Calculated properties

GaInN2 (P3m1) | PBEsol | cell length a 3.356 Å | length of lattice vector c 5.503 Å | D_calc 6.574 g/cm³ | nearest-neighbor distance averaged over all atoms 1.995 Å